Calculated properties

According to r2SCAN meta-GGA, a Ga atom (neighbours O at 1.83, 1.84 and 1.92 Å; H at 1.62 Å; nearest metal In at 3.08 Å; 1.62 Å from the defect) at an O vacancy holding two H (charge +2; as one H on metal and a hydroxyl; the missing O was bonded to 2 In and 1 Ga; nearest metals Ga at 1.8 Å, In at 2.1 Å, In at 3.0 Å, Ga at 3.7 Å and Ga at 3.7 Å) in am-InGaZnO₄ (remark: such values missed their lab check; a learned potential made the glass; the sign means little, as η is near 1) has a ⁷¹Ga quadrupole coupling constant (C_Q) of -16.4 MHz and an asymmetry parameter η of the electric field gradient tensor of 0.95.